Formula & Symmetry & Case & Functional & Result \\
\hline
NbPd2 & I4/mmm & (100) surface, 5.0 Å film & r2SCAN+D3(BJ) & density of states within about 0.2 eV of the Fermi energy 0.621 states/eV per atom \\
Sc2ZnGa & Fm-3m & (110) surface, 7.0 Å film & HISS & density of states within about 0.2 eV of the Fermi energy 0.542 states/eV per atom \\
tetragonal Ga$_2$PdSc$_3$ & P4/mmm & - & GGA-PBEsol & density of states within about 0.2 eV of the Fermi energy 0.457 states/eV per atom; modulus of rigidity (Hill average) 39.34 GPa; VRH Young's modulus 103.9 GPa; elastic stiffness constant C$_{11}$ 123.2 GPa; elastic stiffness constant C$_{12}$ 87.50 GPa; elastic stiffness constant C$_{13}$ 82.31 GPa \\
tetragonal CrNb$_4$N$_5$ & I4/m & (001) slab, film 8.6 angstroms in thickness & r2SCAN+rVV10 & density of states within about 0.2 eV of the Fermi energy 0.326 states/eV per atom; spin polarization around the Fermi energy 3.89 %; largest local magnetic moment (spin contribution) 3.172 μ_B \\
TiMnIrZn & F-43m & - & r²SCAN & density of states within about 0.2 eV of the Fermi energy 0.619 states/eV per atom; mean Fermi velocity ⟨v$_F$⟩ 3.154 10⁵ m/s; spin polarization around the Fermi energy -14.86 %; largest local magnetic moment (spin contribution) 3.923 μ_B \\
tetragonal Y$_4$N$_3$ & I4/mmm & (100) slab, film 7.3 angstroms in thickness & HSEsol & density of states within about 0.2 eV of the Fermi energy 0.343 states/eV per atom \\
hexagonal AgPdZr & P6$_3$/mmc & - & r²SCAN & density of states within about 0.2 eV of the Fermi energy 0.665 states/eV per atom \\
ScHf3C2S2 & P3m1 & (11-20) surface, 5.0 Å film & HSE & density of states within about 0.2 eV of the Fermi energy 0.498 states/eV per atom \\